Calculated properties

According to DFT-LDA, platinum has a unit-cell parameter a of 3.888 Å, a density ρ of 22.05 g cm⁻³, a mean NN distance of 2.749 Å and a separation of the closest pair of atoms of 2.749 Å. When it is measured, a = 3.92 Å (cubic) and the density is 21.45 g/cm³ (native platinum).

At the DFT-LDA level, hexagonal ThCoAu (space group P63/mmc) shows a net magnetic moment μ of 0.24 μ_B/atom.

At the DFT (PBEsol) level, tetragonal BaIr2P2 (space group I4/mmm) shows a density of electronic states g(E) within roughly 0.2 eV on either side of the Fermi level of 0.516 states/eV per atom.

According to r²SCAN+D3(BJ), the neutral O(i) defect in trigonal SnGeSi (space group P3m1) (24-atom cell, from the pure elements) has a defect formation enthalpy ΔHf of -2.11 eV.

At the DFT (PBE) level, an orthorhombic ZrTiSi2(100) slab (space group Pmn21) (3.7 Å film) shows a mean NN distance of 2.523 Å, a geometric slab thickness excluding atomic radii of 2.111 Å and a separation of the closest pair of atoms of 2.409 Å.

At the DFT (PBEsol) level, a (001)-cut slab of lithium iodide (about 15 Å thick) shows a calculated VBM–CBM gap of 4.24 eV.

At the r2SCAN meta-GGA level, the (11-20) surface of CdHgSeTe (space group P3m1) (9.1 Å film) shows a surface energy per unit area of 0.16 J/m^2.

At the PET-OMat-S (machine-learned potential) level, trigonal HfSeTe (space group P3m1) (remark: doubtful: it includes the strain energy of another functional's geometry) shows a formation energy per atom of -1.06 eV per atom.

According to PBE+D3(BJ), monoclinic Hf3S4Se2 (space group C2/m) (remark: doubtful) has a conduction-band effective mass of 0.50 m_e.

According to MACE-MPA-0 (machine-learned potential), tetragonal In4AlP4Sb (space group I-4) (remark: without LO-TO splitting) has a highest-frequency Γ mode without LO–TO splitting of 380 cm^-1.

According to SevenNet-l3i5 (machine-learned potential), monoclinic V2TaNbO8 (space group Pm) has a bulk modulus B0 of 163 GPa.

At the DFT (PBEsol) level, an isolated sheet of H2MnO2 shows an ionization potential of 1.71 eV.

At the r2SCAN meta-GGA level, rhombohedral HfZr3C3N (space group R3m) shows a unit-cell parameter a of 3.301 Å and a c-axis length of 32.27 Å.

At the r²SCAN+SOC level, the In(Au) defect (next to 6 Ga and 3 Zn) in trigonal AuZnGa (space group P31m) (1 in 9) (remark: doubtful: it includes the strain energy of another functional's geometry) shows a substitution energy of 1.43 eV.

According to PET-MAD-S 1.6 (machine-learned potential), the In(Sn) defect (site 2 of 2) in hexagonal tin carbide (space group P63mc) (1 in 16) has a substitution energy of 0.88 eV.

At the PW91 level, an orthorhombic WMo2(001) slab (space group Fmmm) (6.7 Å film) shows a density of electronic states g(E) within roughly 0.2 eV on either side of the Fermi level of 0.993 states/eV per atom.

According to PET-OMat-S (machine-learned potential), a monoclinic TiPdSi2(010) slab (space group P21/m) (3.5 Å film) has a surface energy per unit area of 1.27 J/m^2.

At the DFT (PBE) level, trigonal Li18Si3Ge5 (space group P3m1) shows a cell volume per atom of 15.6 Å^3/atom.

According to DFT (PBEsol), the Ge(Si) defect in B20 cobalt monosilicide (space group P213) (1 in 16) has a unit-cell parameter a of 4.398 Å, an average distance from the dopant site to its 13 nearest neighbors of 2.550 Å and a lattice volume change on a per-atom basis of 0.795 %.

According to LDA (VWN), an orthorhombic CoFe(100) slab (space group Cmmm) (5.6 Å film) has a net magnetic moment μ of 2.23 μ_B/atom.

At the DFT (PBE) level, the neutral V(H) defect (site 2 of 2) in orthorhombic CuH2AsO4 (space group Pna21) (32-atom cell, from the pure elements) shows a defect formation enthalpy ΔHf of 0.48 eV.

At the PBE+D3(BJ) level, the neutral H(i) defect in L-antimony(III) oxyfluoride (24-atom cell) shows a largest displacement magnitude among host-lattice atoms of 1.329 Å.

At the r²SCAN+rVV10 level, rhombohedral Ga2GeSe (space group R3m) shows a density of electronic states g(E) within roughly 0.4 eV on either side of the Fermi level of 0.131 states/eV per atom.

At the DFT (PBEsol) level, the (100) surface of YRu2Si2 (space group I4/mmm) (4.1 Å film) shows a surface energy per unit area of 2.44 J/m^2.

According to DFT-LDA, the neutral V(Si) defect (site 3 of 5) in orthorhombic GeSi7 (space group Amm2) (32-atom cell, Si-rich) (remark: doubtful: it includes the strain energy of another functional's geometry) has a defect formation enthalpy ΔHf of 3.28 eV.

At the DFT (PBEsol) level, a tetragonal RuCoAl2(110) slab (space group P4/mmm) (6.2 Å film) shows a density of electronic states g(E) within roughly 0.2 eV on either side of the Fermi level of 0.956 states/eV per atom, a spin polarization around the Fermi energy of -36.41 % and a maximum local spin moment of 0.600 Bohr magnetons.

According to DFT (PBE), the neutral V(P) defect in trigonal GaAlPSb (space group P3m1) (36-atom cell) has a calculated HOMO-LUMO energy gap ΔEHL of 0.000 eV.

At the DFT-LDA level, orthorhombic Ti2TaMoSi4 (space group Pmm2) shows a density of electronic states g(E) within roughly 0.4 eV on either side of the Fermi level of 0.519 states/eV per atom.

At the DFT (PBE) level, Hf substituting for Bi in LiBiF6 (space group R-3) (1 in 4) shows a total spin moment per cell of 0.994 Bohr magnetons and a maximum local spin moment of 0.130 Bohr magnetons.

According to r2SCAN meta-GGA, the neutral In(Al) defect in tetragonal InAlP2 (space group P-4m2) (32-atom cell, from the pure elements) has a defect formation enthalpy ΔHf of 0.74 eV.

According to DFT (PBE), the neutral Si(Ru) defect in rhombohedral RuPdSi4 (space group R-3m) (24-atom cell) has a density of electronic states g(E) within roughly 0.4 eV on either side of the Fermi level of 0.353 states/eV per atom.

According to AM05, a monoclinic Au2Ni3Sn2(001) slab (space group C2/m) (5.0 Å film) has a density of electronic states g(E) within roughly 0.2 eV on either side of the Fermi level of 0.625 states/eV per atom.